DFT results

With r2SCAN, we obtain for a nanosheet of TiSeTe (remark: doubtful) an electron affinity χ of 5.16 eV. Calculations on a nanosheet of zirconium chloronitride (ZrNCl) (in-plane uniaxial ε = +1.5%, ⊥ shortest lattice translation) with PBEsol yield an electron affinity χ of 4.78 eV. With PBE0@PBE, we obtain for a nanosheet of ordered Ge₀.₅Sn₀.₅Se₂ an electron affinity χ of 5.16 eV. Calculations on a nanosheet of ordered Sn₀.₅Ge₀.₅SSe (-2% uniaxial strain along the shortest lattice vector) with MS2 yield an electron affinity χ of 5.37 eV. With MS2, we obtain for a sheet of CdI2 (+1.6% biaxial strain in its plane) an electron affinity χ of 3.75 eV. Calculations on a nanosheet of WSeTe (strained +1.6% along both in-plane axes) with PBE (remark: doubtful) yield an electron affinity χ of 4.15 eV. Calculations on a nanosheet of Bi₃SbS₆ with PBE (remark: doubtful) yield an electron affinity χ of 5.38 eV. Calculations on a nanosheet of Bi₂Te₂Se with HSE06 yield an electron affinity χ of 4.07 eV.